Computed values

1. MgCd3Te4 in P-4m2, on the lattice of MgZn3Te4: DFT-PBEsol directionally averaged hole effective mass (harmonic mean) 0.239 m₀
2. VCo7 in P-6m2: DFT (r2SCAN) (remark: doubtful) volume 10.8 A^3/atom
3. LiO2Br in P42/ncm, on the lattice of LiO2Cl: SevenNet-l3i5+D3(BJ) (machine-learned potential) elastic stiffness coefficient c44 12.65 GPa, Voigt-Reuss-Hill Poisson ratio ν_VRH 0.380
4. PbZn7O8 in P3m1, +4.5% biaxial strain in the (0001) plane: DFT (r2SCAN) lattice strain Δd/d0 of the (0001) planes -4.170 %